First-principles data

With PBEsol, we obtain for BC2V6 (R-3) (-0.5% biaxial strain in the (0001) plane) a volume of 11 Å³/atom.

With BEEF-vdW, we obtain for LaMnGe (P4/nmm) (uniaxial [001] strain of -1%) a volume of 22 Å³/atom.